Compound & Symmetry & Case & Theory & Remark & Isotropic part of the zinc-67 hyperfine coupling [MHz] & Zn-67 anisotropic HFCC A$_{dip}$ (A∥ = A$_{iso}$ + 2A_dip) [MHz] \\
\hline
hexagonal lanthanum sesquioxide & P$\bar{3}$m1, No. 164 & Zn dopant on a La site, charge 0, spin 1/2, about Cs symmetry, nucleus: Zn with 4 O at 2.00 to 2.11 Å, part of the defect, 3.33 Å from the atom with the most spin & HSE06 & a lower, rearranged state exists; the isotropic part lacks core polarization & -2.32 & 0.08 \\
wurtzite ZnO & P63mc & Ag on Zn's site next to N on O's site, charge +3, spin 1/2, about Cs symmetry, nucleus: Zn with 3 O at 1.89 to 1.90 Å, 2.55 Å from the atom with the most spin & DD-PBE0 on HSE06 geometries & the isotropic part lacks core polarization & -2.17 & 0.54 \\
InGaZnO$_4$ (indium gallium zinc oxide) & P2/m, No. 10 & W dopant on an In site, Ga and Zn ordered in rows, charge +2, spin 1/2, on the In site with 6 O at a mean 2.19 Å, about Ci symmetry, nucleus: Zn with 4 O at 1.96 to 2.06 Å, 3.58 Å from the atom with the most spin, mean of 2 alike & DD-PBE0 on HSE06 geometries & sensitive to the k-mesh; the isotropic part lacks core polarization & 4.36 & 0.29 \\
corundum (aluminum(III) oxide) & - & C dopant on an Al site neighboring a Zn dopant on an Al site, charge -1, spin 1/2, about C1 symmetry, nucleus: Zn with 6 O at 1.92 to 2.20 Å, part of the defect, 2.84 Å from the atom with the most spin & r2SCAN on HSE06 geometries & the isotropic part lacks core polarization & 1.74 & 0.30 \\
GaN (gallium mononitride) & - & Fe dopant on a Ga site neighboring a Zn dopant on a Ga site, charge -1, spin 5/2, about Cs symmetry, nucleus: Zn with 4 N at 2.02 to 2.03 Å, part of the defect, 3.17 Å from the atom with the most spin & HSE06 & the isotropic part lacks core polarization & 0.88 & 0.33 \\
anatase titanium(IV) oxide & I4$_1$/amd, No. 141 & Zn dopant on a Ti site, charge -1, spin 1/2, about C2v symmetry, nucleus: Zn with 6 O at 2.01 to 2.21 Å, part of the defect, 2.21 Å from the atom with the most spin & PBEsol on HSE06 geometries & this charge is never the stable one; the isotropic part lacks core polarization & -7.33 & -0.84 \\